{"formula": "Ca4PBr5", "sg": "C2/m", "xc": "HSE06", "shortest interatomic distance d_min [angstrom]": 2.828}
{"formula": "V2CuGa", "sg": "P21/m", "xc": "HISS", "calculated E_g [eV]": 0.00}
{"formula": "(11-20)-oriented SrZn2F6 surface", "sg": "P-31m", "case": "5.3 Å film", "xc": "optB88-vdW", "ionization potential (IP) [eV]": 8.31}
{"formula": "Zr2MnRh", "sg": "P4/mmm", "case": "(110) surface, 11.3 Å film", "xc": "HSE06", "remark": "doubtful", "work function Φ [eV]": 3.92}